Simulation summary

Crystal & Space group & System & Theory & Remark & Result \\
\hline
Ti at the coincidence interface of Ir(111) with N-terminated TiN(111) & - & one solute atom per 1.02 nm², matched at 16:13 surface cells, rotated by 13.9°, TiN strained by 0.8% and 0.8% & DFT (PBEsol) & the same calculation in r2SCAN missed its lab check; an idealized interface, with no sites tried inside the TiN & effect of solute on work of separation, per solute atom, Rice-Wang (positive = cohesion-enhancing, negative = embrittling), Ir-side fracture surface carrying the solute 0.69 eV \\
OH-covered monoclinic HfO$_{2}$($\bar{1}$11) (2.3 terminal OH nm⁻², 2.3 bridging OH nm⁻²) & - & band of the bend of OH bonded to Hf (one mode per cell) at the reacting site before the step O-H* + TiCl4 → O-TiCl3* + HCl, cell area 1.3 nm² & r²SCAN+rVV10 & not checked against measurements & absolute IR intensity A per cell (E-field perpendicular to the surface) 23 km/mol \\
Si0.5Ge0.5(100)-(2×1), with one H on each dimer atom & - & surface Si atom (bonded to 2 Si and Ge, and to In of the adsorbate; level with the adsorbate-free surface's top heavy atom) beside the adsorbed product of the step Si-H* + InMe3 → Si-InMe2* + CH4, coverage 0.82 per nm² & HSE06 ΔSCF on r²SCAN+rVV10 geometries & its lab check passed, but had no case like this; one random arrangement of the alloy; the product may have lower forms & Si 2p3/2 binding energy (referenced to the vacuum level of the adsorbate-free surface, calibrated to one measured line) 103.80 eV; binding energy offset of the silicon 2p3/2 photoemission peak from the substrate's own peak -0.20 eV \\
the reaction Al(C2H5)3* → Al(C2H5)2* + C2H5* on Al-terminated Al3Ti(110) precovered with 7.1 Br per nm² & - & 1.4 nm² cell & harmonic transition-state theory on optB88-vdW//rev-vdW-DF2 & the same calculation in rev-vdW-DF2 missed its lab check on clean surfaces' barriers; the surface itself rearranges; the layer has a lower arrangement that the search missed; the search may have missed a lower arrangement of the layer; may include a further rebuilding of the surface; only an estimate, as no saddle converged; may be too fast, as any rise to the separated fragments isn't counted & log10 k$_{f}$(200 °C) in s⁻¹ -4.9; log10 k$_{f}$(300 °C) in s⁻¹ -2.1; log10 k$_{f}$(400 °C) in s⁻¹ -0.2 \\
dinickel silicide & Pnma & point defect Zn$_{\mathrm{Si}}$, element-rich limits at μ$_{i}$ = μ$_{i}$(pure element) or where a vacancy formation energy reaches zero, other compounds neglected & optB86b-vdW on r²SCAN geometries & not checked against measurements & solution energy of Zn under Ni-rich conditions, relative to bulk Zn -0.85 eV; solution energy of Zn under Si-rich conditions, relative to bulk Zn 0.76 eV \\
isolated manganese adatom on the (111) surface of rhodium subjected to 1.5% tensile biaxial strain & - & - & transition-state theory on PBEsol & not checked against measurements; only a scale, as the barrier is under 3 kT & Γ$_{hop}$ per path in the easiest direction at 400 °C 1.6e+11 s⁻¹ \\
α-quartz SiO2 & P3221 & C on O's site next to interstitial K, charge 0, spin 1/2, about C1 symmetry, nucleus: O with 2 Si at 1.61 to 1.62 Å, 2.79 Å from the atom with the most spin & HSE06 hybrid DFT & - & ¹⁷O A-tensor eigenvalue of smallest magnitude -5.96 MHz; intermediate-magnitude principal value of the ¹⁷O hyperfine tensor -5.99 MHz; ¹⁷O principal hyperfine coupling constant (largest in magnitude) -17.8 MHz; core-polarization contribution to the ¹⁷O isotropic hyperfine coupling constant 2.91 MHz \\
Nb-doped rutile GeO$_{2}$ (P42/mnm) with 4.17% of the Ge sites substituted (1.5×10²¹ cm⁻³) & - & periodic dopants in charge state q = 0, undoped lattice parameters from r2SCAN, w/o SOC & HSE06 on r²SCAN geometries & not checked against measurements & mean energy of the second-lowest majority-spin niobium d level in the conduction band above the valence band maximum 5.62 eV; onset of the second-lowest majority-spin Nb d-derived conduction-band level above the VBM 5.59 eV; top of the second-lowest majority-spin Nb d-derived conduction-band level, measured from the valence band maximum 5.65 eV; filling of the second-lowest majority-channel Nb d resonance in the conduction band 0.0 %; share on Nb of the second-lowest majority-spin Nb d level in the conduction band 80 % \\
W & Pm-3n & Zn migration by the vacancy mechanism, on W's site, paired with a vacancy of W & RPBE on r²SCAN geometries & the same calculation in r2SCAN missed its lab check on differences between solutes & Q with thermal equilibrium vacancies 6.10 eV; Q at fixed vacancy concentration 2.64 eV \\
thermal CoSi$_{2}$ ALD with [Co(acac)3] as the precursor followed by SiH$_{4}$ and then H$_{2}$ as co-reactants on the mixed Co–Si termination of CoSi$_{2}$(110) & - & doses: 10 Pa for 2 s then 100 Pa for 10 s then 100 Pa for 10 s, with 5 s purges, acac: acetylacetonate & a mean-field microkinetic model on r²SCAN+rVV10//rev-vdW-DF2 (worse than guessing on published processes) & this model missed its lab check; the model has no sink for the precursor's carbon, so any that stays limits growth; saturation is unsure, as dense layers rebuild the surface; no growth of CoSi2, with solid SiO2 favoured; that may be false, as this functional puts deposition too far uphill; not yet steady & net Co GPC at 300 °C 0.00 atoms/nm²; net Si GPC at 300 °C 0.0076 atoms/nm² \\
clean RuAl(110) surface & - & ordered monolayer of the phosphonic acid C8H19O3P (R-PO(OH)2 → RPO3* + H2, R = octyl), packing density 3.19 molecules/nm², 2 per supercell & BEEF-vdW on rev-vdW-DF2 geometries & not checked against measurements; r2SCAN+rVV10's magnetism here may be an artefact & surface work function prior to functionalisation 4.91 eV \\
amorphous Al$_{2}$SiO$_{5}$ network & - & reaction Al-O + NH3 → Al-NH2 + H-O of one molecule with one Al-O bond, one bond selected for low E$_{TS}$, r = 1.7 Å, CN(attacked Al) = 4 O, CN(leaving O) = 2 Al, θ(Al–O–Al) = 126° & r²SCAN+rVV10 & this method missed its lab check on reaction energies; a learned potential made the glass; other bonds change too; the search is unsure in glasses with a metal; the attacked bond doesn't fully break & G(products) − G(reactants) at 25 °C with each gas at 1 bar -0.36 eV; G(products) − G(reactants) at 400 °C with each gas at 1 bar 0.30 eV; G(products) − G(reactants) at 900 °C with each gas at 1 bar 1.13 eV \\
a-In-Ga-O (cation ratio In:Ga = 1:5) & - & O atom (bonded to 3 Ga; to 4 Ga without the defect; 3.79 Å from the defect) at an O vacancy holding one H (charge +1; as H on metal; the missing O was bonded to 3 Ga; nearest metals Ga at 1.8 Å, Ga at 2.0 Å, Ga at 2.1 Å, Ga at 3.1 Å and Ga at 3.6 Å) & HSE06 on r²SCAN geometries & such values missed their lab check; a learned potential made the glass & oxygen-17 quadrupolar coupling C_Q 5.43 MHz \\
O vacancy with added 2 F near the interface of SiO2 on Si0.75Ge0.25(001) strained to Si & - & a-SiO$_{2}$ side of interface 1, d = 0.4 Å & r2SCAN meta-GGA & one site in one model; shallow levels aren't counted & thermodynamically stable charge state for all Fermi levels in the Si$_{0.75}$Ge$_{0.25}$ gap 0.00 e \\
amorphous form of Ga$_{2}$O$_{3}$ & - & Ga atom (bonded to 4 O; 3.29 Å from the defect) at interstitial H (charge -1; as H on metal; nearest metals Ga at 1.6 Å, Ga at 2.8 Å, Ga at 2.9 Å, Ga at 3.0 Å and Ga at 3.2 Å) & HSE06 on r²SCAN geometries & such values missed their lab check; a learned potential made the glass; usually not the lowest form at this charge & nuclear quadrupole coupling constant C_Q of ⁷¹Ga 23.1 MHz \\
Ge(100)-(2×1), with one H on each dimer atom & - & etch step (*Ge)2(*GeH)Ge• + COF2(g) → (*Ge)2(*GeH)GeF + COF(g) (the dangling bond taking F from COF2), 1.28 nm² cell & RPBE//r²SCAN+rVV10 & not checked against measurements & energy change on adsorption of the intact reactant (negative if bound) 0.17 eV; reaction energy from separated reactants to separated products 0.46 eV; energy change on forming the adsorbed products from the separated reactants 0.59 eV; desorption energy E$_{des}$ of the volatile product -0.13 eV \\
amorphous form of In$_{2}$O$_{3}$ & - & O atom (bonded to 4 In at 2.13 to 2.19 Å), defect-free quenched configuration #7 & r2SCAN meta-GGA & such values missed their lab check; a learned potential made the glass & oxygen-17 quadrupolar coupling C_Q -2.51 MHz; η (EFG) 0.59 \\
reactant complex of the gas-phase oxidative addition Rh(hfac)(CO) + HCl → RhH(hfac)Cl(CO) & - & singlet; hfac: hexafluoroacetylacetonate & ωB97X-D3(BJ) & - & interatomic distance R(Cl-H) for the bond cleaved during the reaction 1.29 Å; Mayer bond index of the Cl-H bond that the reaction cleaves 0.93; distance between the Rh and Cl atoms that become bonded in the reaction 2.38 Å; Rh-Cl Mayer bond order (bond formed by the reaction) 0.48; distance between the Rh and H atoms that become bonded in the reaction 2.77 Å; Rh-H Mayer bond order (bond formed by the reaction) 0.00 \\
the aqueous cleavage of the Ga-O bond of Ga(OH)2(H2O)-OSn(OH)3 (a cluster model of an oxide of In, Ga, Zn or Sn, such as IGZO or ITO) by HF & - & 3 further explicit waters, etchant at 1 mol/L, a path on which the metal first binds the new group & PBE0-D3(BJ)/SMD//B3LYP-D4 & this method missed its lab check; the change with temperature is unreliable; the metal has fewer neighbors than in many solids, so may react far more easily than its film; the metal may hold too few waters; ωB97M-V's barriers on metals are below measured ones; forms with a further bridge, which can be much lower, were left out & log₁₀(k$_{TST}$/s⁻¹) per bond (80 °C, [etchant] = 1 M) 8.5 \\
amorphous In-Ga-Zn-O (In:Ga:Zn = 3:1:1) & - & Ga atom (bonded to 4 O; 2.91 Å from the defect) at an O vacancy holding one H (charge -1; as H on metal; the missing O was bonded to 2 In and 1 Ga; nearest metals In at 2.0 Å, Ga at 2.2 Å, In at 2.3 Å, In at 3.4 Å and Ga at 3.6 Å) & LAK on r²SCAN geometries & such values missed their lab check; a learned potential made the glass; metals trap two of the electrons, and in HSE06 such forms are almost never as stable as charge +1 & nuclear quadrupole coupling constant C_Q of ⁷¹Ga -14.2 MHz \\
atomic I adsorbed on Si-terminated PtSi(011) (axes b < a < c) precovered with 17.7 Pt per nm² & - & 1.58 nm² cell & rev-vdW-DF2 & - & Bader charge on the adsorbate (net) 0.08 e; work function change upon adsorption, ΔΦ -0.16 eV; upper end of the adsorbate's harmonic vibrational spectrum 117 cm^-1 \\
amorphous In-Ga-Zn oxide (In:Ga:Zn = 3:2:1) & - & Ga atom (bonded to 4 O; to 5 O without the defect; 3.34 Å from the defect) at an O vacancy (charge 0; the missing O was bonded to 1 In, 1 Ga and 1 Zn; nearest metals Zn at 2.1 Å, In at 2.3 Å, Ga at 2.5 Å, Ga at 2.6 Å and Zn at 3.2 Å) & LAK on r²SCAN geometries & such values missed their lab check; a learned potential made the glass & nuclear quadrupole coupling constant C_Q of ⁷¹Ga -30.9 MHz \\
wurtzite zinc oxide & P6$_{3}$mc & Li$_{\mathrm{Zn}}$-In$_{\mathrm{Zn}}$ associate, charge 0, atom: Li with 4 O at 1.94 to 2.00 Å, part of the defect & r2SCAN meta-GGA & - & Li Bader charge q (ground state) 0.86 e \\
a-Ga-Zn-O (cation ratio Ga:Zn = 1:1) & - & O atom (bonded to 2 Ga and 2 Zn; to 1 Ga and 3 Zn without the defect; 3.52 Å from the defect) at interstitial H (charge -1; as a hydroxyl; nearest metals Zn at 2.4 Å, Zn at 2.5 Å, Ga at 2.6 Å, Ga at 2.7 Å and Zn at 2.7 Å) & LAK on r²SCAN geometries & such values missed their lab check; a learned potential made the glass; metals trap two of the electrons; includes a lasting rearrangement of the glass & oxygen-17 quadrupolar coupling C_Q -3.68 MHz \\